First-principles data

compound  symmetry  system  method  remark  result
sinoite (Si2N2O)  -  defect pair of a C-on-N substitution and a N-on-O antisite, charge -1, spin 1/2, about C1 symmetry, nucleus: Si with 3 N at 1.62 to 1.76 Å and 1 C at 1.82 Å, 1.82 Å from the atom with the most spin  DD-PBE0 on HSE06 geometries  -  net unpaired spin inside the atomic Voronoi polyhedron -0.001 electrons
the reaction TiCpCl3* → Ti(cyclo[CCHCHCHCH])Cl3* + H* on Al-terminated Al3Ti(110) precovered with 17.1 H per nm²  -  1.4 nm² cell  harmonic transition-state theory on r2SCAN+rVV10//rev-vdW-DF2  the same calculation in rev-vdW-DF2 missed its lab check on clean surfaces' barriers; the surface itself rearranges; the layer rearranges into a higher form than its reference, and a lower one may exist; the search may have missed a lower arrangement of the layer; any barrier to entering the layer is left out; may be too fast, as any rise to the separated fragments isn't counted  log10 of the probability of reaction per impinging gas molecule at 300 °C, provided the layer does not block it -3.4
bare (111)-oriented Rh  -  band of the rock of CH3 bonded to N (the 2nd highest in wavenumber of 3 such; one mode per cell) at the reacting site before the step NMe2* + H* → HNMe2 (earlier: HNMe2 dissociates at a bond to H), 1.0 nm² cell  rev-vdW-DF2  such values missed their lab check in r2SCAN+rVV10  band position (harmonic approximation) 1082 cm^-1
volume diffusion of aluminum in copper  -  -  rev-vdW-DF2  the same calculation in r2SCAN missed its lab check  vacancy-mediated migration barrier of substitutional Al on Cu sites, as an Al–vacancy pair 0.70 eV
sphalerite-structure AlN:(In,Lu) with 8.33 at.% In and 8.33 at.% Lu relative to all cations  -  stress-free, one quasi-random Al40In4Lu4N48 cell  HSE06 on r2SCAN+rVV10 geometries  not checked against measurements  highest occupied level relative to that of the wurtzite phase, aligned at the anions -0.05 eV; E_CBM − E_CBM(wurtzite), aligned at the anions -0.30 eV
NiSi2  Fm-3m, cubic  free-standing 1.55 nm thick (111) film, 15 atomic layers, both faces Si-terminated and cut 0.78 Å above the next Ni layer, 300 K, current along [10-1]  PBEsol on rescaled r2SCAN geometries  not checked against measurements  ratio of electrical conductivity to that of the bulk for a common constant relaxation time 0.824
clean AlN(10-10)  -  reaction SiH4(g) → SiH3* + H* (dissociative adsorption; SiH3 goes to the Al atom and H to the N atom) at two top atoms that face each other across a trough (bare Al and bare N), 1.23 nm² cell  HSE06-D3(BJ)//r2SCAN+rVV10  not checked against measurements  E_ads before reaction (negative = bound) -0.66 eV; E(product) − E(separated reactants) -1.82 eV
zircon-type ZrSiO4  -  Y-on-Zr substitution, charge 0, spin 1/2, about C1 symmetry, nucleus: Y with 8 O at 2.22 to 2.39 Å, part of the defect, 4.83 Å from the atom with the most spin  PBEsol on HSE06 geometries  the defect's images may have set the spin's place; the isotropic part lacks core polarization  ⁸⁹Y isotropic hyperfine coupling constant -1.09 MHz; A_dip(⁸⁹Y) (A∥ = A_iso + 2A_dip) -0.94 MHz
a-In–Ga–Zn–O with cation ratio In:Ga:Zn = 4:1:1  -  O atom (bonded to 2 In and 1 Ga; 3.33 Å from the defect) at an O vacancy (charge +2; the missing O was bonded to 3 In and 1 Ga; nearest metals Ga at 2.3 Å, In at 2.6 Å, In at 2.6 Å, In at 2.6 Å and Zn at 2.7 Å)  LAK on r2SCAN geometries  such values missed their lab check; a learned potential made the glass  oxygen-17 quadrupolar coupling C_Q 4.14 MHz
hydroxylated hexagonal La2O3(0001) with a surface OH concentration of 10.0 × 10¹⁴ cm⁻²  -  N atom (in C6H17N2OZr; bonded to 2 C and Zr; one of 2 alike) of the adsorbed product of the step O-Zr(NEtMe)3* + H2O → O-Zr(NEtMe)2(OH)* + HNEtMe (earlier: Zr(NEtMe)4 binds at O-H and loses NEtMe as HNEtMe), coverage 0.83 per nm²  PBEsol ΔSCF on r2SCAN+rVV10 geometries  its lab check passed, but had no case like this; one of several forms of this termination; the surface is metastable, as it has a lower form; the product may have lower forms; a little less sure, as it converged slowly  N 1s core-level binding energy (CLBE, from the surface's pre-adsorption vacuum level, aligned to one measured peak) 401.24 eV
SiH2Cl2/C54-TiSi2(111) (Si termination, I precoverage 5.9 nm⁻²)  -  1.36 nm² cell  optB88-vdW//rev-vdW-DF2  the same calculation in rev-vdW-DF2 missed its lab check on clean surfaces; the surface itself rearranges; the layer rearranges into a lower form than its reference  adsorption energy (negative values indicate binding) -0.52 eV
a-In–Ga–Zn–O with cation ratio In:Ga:Zn = 2:1:3  -  Zn atom (bonded to 4 O; 3.82 Å from the defect) at an O vacancy (charge +2; the missing O was bonded to 3 In and 1 Zn; nearest metals Zn at 2.1 Å, In at 2.2 Å, In at 2.4 Å, In at 2.6 Å and In at 3.5 Å)  LAK on r2SCAN geometries  such values missed their lab check; a learned potential made the glass; includes a lasting rearrangement of the glass  ⁶⁷Zn C_Q -21.3 MHz
adsorbate-free Co (0001) facet  -  surface Co atom (bonded to 9 Co, and to Cl and Zr of the adsorbate; 0.1 Å above the adsorbate-free surface's top heavy atom; one of 2 alike) beside intact adsorbed ZrCl4, coverage 1.19 per nm²  r2SCAN ΔSCF on r2SCAN+rVV10 geometries  its lab check passed, but had no case like this; its calibration, in a metal, may not carry over; about the mean of a spin-split line  Co 2p3/2 BE (vs. EF, one-point calibration to experiment) 778.30 eV
third transition state in the aqueous cleavage of the Si-N bond of Si(CH3)(NH2)2-NHSiH3 (a cluster model of SiCN) by HF with H3PO4  -  3 further explicit waters, etchant at 1 mol/L, its parts already together, associative path; at this point: Si-O forms and H transfer  ωB97M-V/SMD//B3LYP-D4  -  Wiberg bond index of the Si–N bond to the leaving group 0.54; charge of the central Si in Knizia's intrinsic atomic orbital scheme 1.73 e; q_IAO(leaving N) -0.95 e; forming-bond Si–O Wiberg index 0.04
ligand exchange between Ta(CH3)3Cl2 and SiH3N(CH3)2 to give Ta(N(CH3)2)(CH3)2Cl2 and SiH3CH3 in the gas phase  -  -  PBE0-D3(BJ)//ωB97X-D3(BJ)  not checked against measurements  enthalpy barrier at 298 K with respect to the free reactants on the singlet potential energy surface 74.2 kJ/mol
Si40O70 model of amorphous SiOₓ with x = 1.75  -  reaction Si-O + HBr → Si-Br + H-O of one molecule with one Si-O bond, at one 1.63 Å bond picked for a low transition state, with the attacked Si bonded to 3 O and 1 Si, and the leaving O to 2 Si at an angle of 129° to the bond  rev-vdW-DF2 on r2SCAN+rVV10 geometries  not checked against measurements; the glass is a bond-switching model  ΔE(free molecule + empty glass → pre-reaction complex) -0.36 eV
InGaZnO4 (R3m) doped with tungsten to 4.9×10²⁰ atoms/cm³ (4% of the indium sites)  -  crystal with Ga and Zn in separate layers, periodic array of neutral dopants, at the undoped r2SCAN lattice, site symmetry 3m, no spin-orbit coupling  TASK on r2SCAN geometries  not checked against measurements; dopant states pin the Fermi level, so the carrier count is an estimate  VBM energy of the doped crystal relative to the pristine VBM, after alignment at the host cores -0.007 eV; unfolded spectral weight of the valence band maximum 99 %; W share of the VB edge 0.0 %; minority-spin VBM minus majority-spin VBM 0.001 eV; ΔE_CBM (doped minus undoped, host cores aligned) -0.017 eV; retained spectral weight at the conduction band minimum (CBM) 72 %
bare InAs(110)  -  band of the antisymmetric C-H stretch of CH3 bonded to Si (6 modes per cell) at the reacting site after the step SiMe3(NMe2) → SiMe3* + NMe2*, 1.6 nm² cell  r2SCAN+rVV10  the product may have lower forms  lower end of the band's harmonic frequency range 3067 cm^-1; ω_harm (highest mode of the band) 3108 cm^-1; harmonic vibrational frequency for an electric field normal to the surface 3080 cm^-1; harmonic vibrational wavenumber for polarisation in the surface plane 3088 cm^-1
clean silicon (001) surface with the 2×1 reconstruction  -  reaction H2O(g) → OH* + H* (dissociative adsorption) at facing atoms of two dimer rows (bare Si and bare Si), 2.36 nm² cell  rev-vdW-DF2//r2SCAN+rVV10  r2SCAN+rVV10 missed its lab check on barriers; a state with two lone dangling bonds may have a lower, spin-polarized form  ΔE‡ relative to the adsorbed reactants 0.68 eV; transition state energy ETS referenced to the non-interacting reactants -0.13 eV; reverse activation energy 1.91 eV
bixbyite Y2O3  -  defect pair of a Hf-on-Y substitution and an O vacancy, charge 0, spin 1/2, on the Y site with 6 O at a mean 2.28 Å, about C1 symmetry, nucleus: O with 4 Y at 2.24 to 2.31 Å, 4.46 Å from the atom with the most spin  PBEsol on HSE06 geometries  -  ¹⁷O Fermi contact term -5.80 MHz; anisotropic part b of the ¹⁷O hyperfine interaction (A∥ = a_iso + 2b) -1.61 MHz; CQ(¹⁷O) -0.77 MHz; net unpaired spin inside the atomic Voronoi polyhedron 0.035 electrons
2H-MoTe2  P63/mmc  Gd on Mo's site  HSE06  not checked against measurements  upper limit of the stable charge-state range 0.00 e
Si impurity replacing Hf at the 180° DW on (010) in the polar o-phase (Pca2_1) of HfO2  -  with the tetragonal pattern kept and the polar layers in register, at +1% biaxial strain across the polar axis, charge 0, defect at (0, 0, 0) of the non-polar parent's cell, one defect per 53 Å² of wall  PBEsol on r2SCAN+rVV10 geometries  not checked against measurements; the wall slides freely from some places; the wall is held partway through a step, so it depends on the defects' spacing  defect binding energy at the domain wall, where positive values favor binding 0.781 eV
amorphous In-Ga oxide (In:Ga = 1:2)  -  O atom (bonded to 3 Ga at 1.84 to 2.01 Å), defect-free, quenched sample 4  HSE06 on r2SCAN geometries  such values missed their lab check; a learned potential made the glass  oxygen-17 quadrupolar coupling C_Q 5.50 MHz
bare Ir(111)  -  ordered monolayer of the carboxylic acid C13H23F3O2 (R-COOH → RCOO* + ½ H2, R = 12,12,12-trifluorododecyl), 3.14 molecules per nm², 1 per cell  optB88-vdW on rev-vdW-DF2 geometries  not checked against measurements; a thicker slab probably binds a little more strongly  average reaction energy per adsorbate (uncoated surface and gas as reference, negative = favourable) -2.17 eV
V_As close to the interface of Al2O3 and As-terminated GaAs(001)  -  0.7 Å into the GaAs from interface 1, the upper As-terminated (001) face of GaAs against Al2O3, at a site bonded to 2 Al + 2 Ga  HISS  one site in one model; one charge is only metastable; includes a wider rearrangement of the stack; the defect moves or rebonds away from this site; the carrier is trapped on other atoms nearby; the same calculation in HSE06 missed its lab check  -1/-2 CTL relative to the GaAs VBM 1.83 eV
alpha-quartz GeO2  -  defect pair of a N-on-O substitution and an Y-on-Ge substitution, charge +1, spin 1/2, about C1 symmetry, nucleus: Ge with 4 O at 1.70 to 1.84 Å, 2.73 Å from the atom with the most spin  r2SCAN on HSE06 geometries  a lower, rearranged state exists  nuclear quadrupole coupling constant CQ of ⁷³Ge -34.7 MHz; net unpaired spin inside the atomic Voronoi polyhedron 0.001 electrons
4H-SiC  P63mc, hexagonal  defect pair of a N-on-C substitution and a Si vacancy, on the hexagonal site of C and the quasi-cubic site of Si, net spin 2 μB at charge -1 and 1 μB at charge -2  r2SCAN + one-dimensional multiphonon theory with HSE06 coupling  other routes probably dominate; such values missed their lab check badly, and real capture can be far faster  hole capture cross section by direct multiphonon emission at 300 K for the defect in charge state -2 7.2e-24 cm²
amorphous Ga-Zn oxide (Ga:Zn = 5:1)  -  O atom (bonded to 3 Ga; 3.02 Å from the defect) at an O vacancy (charge +2; the missing O was bonded to 3 Ga; nearest metals Ga at 1.8 Å, Ga at 2.0 Å, Ga at 2.4 Å, Ga at 3.2 Å and Ga at 3.2 Å)  HSE06 on r2SCAN geometries  such values missed their lab check; a learned potential made the glass; the sign means little, as η is near 1  oxygen-17 quadrupolar coupling C_Q 4.87 MHz
surface reaction MoCl4_ads → MoCl3_ads + Cl_ads on Mo(321) with 7.2 × 10¹⁴ cm⁻² of preadsorbed CH3  -  1.11 nm² cell  harmonic transition-state theory on RPBE//rev-vdW-DF2  the layer rearranges into a higher form than its reference, and a lower one may exist; an adsorbed state may be short-lived; the saddle has no imaginary mode on a rigid slab; the search may have missed a lower arrangement of the layer; may be too fast, as any rise to the separated fragments isn't counted  log10(k1/s⁻¹), forward step, T = 200 °C 9.0; log10(k1/s⁻¹), forward step, T = 300 °C 9.7; log10(k1/s⁻¹), forward step, T = 400 °C 10.2
a shorted capacitor of tetragonal (P4mm) PbZr0.5Ti0.5O3 (001) between Al(001) electrodes  -  16 cation planes thick, ending in (Zr,Ti)O2 below and PbO above, ordered alloy, fcc Al strained to fit the film, abrupt single-domain model, polarized toward the top interface, at the interface that the polarization points away from  r2SCAN+rVV10  not checked against measurements; an electrode reconstructed  film–electrode spacing, measured from the outermost cations to the first electrode plane 2.33 Å; buckling of the first electrode layer 0.05 Å; QTAIM charge per unit area on the closer half of the electrode 6.66 e/nm²; average net Bader charge of the outermost O in the film -1.47 e; signed distance from the film's outermost cation plane to its outermost oxygen atom (outward positive) 0.50 Å
α-cristobalite SiO2(101) with a single-silanol surface concentration of 4.9 × 10¹⁴ cm⁻²  -  reaction O-H* + GeH4 → O-GeH3* + H2 (first ligand exchange), 1.63 nm² cell  transition-state theory on HSE06-D3(BJ)//r2SCAN+rVV10 with a ωB97M-V cluster correction  r2SCAN+rVV10 missed its lab check on barriers  log_10 r for barrier crossing from the gas phase (r in s⁻¹ per unoccupied site, p = 1 Torr, T = 100 °C) -21.9; log_10 r for barrier crossing from the gas phase (r in s⁻¹ per unoccupied site, p = 1 Torr, T = 200 °C) -16.7; log_10 r for barrier crossing from the gas phase (r in s⁻¹ per unoccupied site, p = 1 Torr, T = 300 °C) -13.3; log_10 r for barrier crossing from the gas phase (r in s⁻¹ per unoccupied site, p = 1 Torr, T = 400 °C) -10.8; lg(k/s⁻¹) for passage over the barrier from the adsorbed state at 100 °C -15.6; lg(k/s⁻¹) for passage over the barrier from the adsorbed state at 200 °C -9.8
tetragonal-phase (P4mm) BaTiO3 (001) capacitor with a SrO-ended SrRuO3(001) lower electrode and an Ag(001) upper electrode, shorted  -  17 cation planes thick, ending in TiO2, cubic perovskite SrRuO3 and fcc Ag strained to fit the film, abrupt single-domain model, polarized away from the top interface, planes counted from the interface that the polarization points away from  r2SCAN+rVV10  not checked against measurements  layer-resolved density of states at EF for cation layer 13 0.0012 per eV per cation; layer-resolved density of states at EF for cation layer 14 4e-05 per eV per cation; layer-resolved density of states at EF for cation layer 15 0.0055 per eV per cation; layer-resolved density of states at EF for cation layer 16 0.0013 per eV per cation; layer-resolved density of states at EF for cation layer 17 0.079 per eV per cation